[a symmetry test for polarity (on r2SCAN+U's structure)] FeInLa₂O₆ (C2/m, monoclinic): ideal switching field = 0 MV/cm
[a switching path (energies and Berry phases in r2SCAN)] wurtzite ZnO (P63mc): ideal switching field = 20.4 MV/cm
[a switching path (energies and Berry phases in r2SCAN+U)] FeAlO3 (R3c): ideal switching field = 34.8 MV/cm
[a switching path (energies and Berry phases in r2SCAN+U)] Bi₈Cr₃Fe₅O₂₄ (P1, triclinic): ideal switching field = 2.9 MV/cm
[a switching path (energies and Berry phases in r2SCAN+D4)] Bi2Ge3Se6 (Cm): ideal switching field = 3.4 MV/cm
[a symmetry test for polarity (on r2SCAN+U's structure)] epsilon-MoO₃: ideal switching field = 0 MV/cm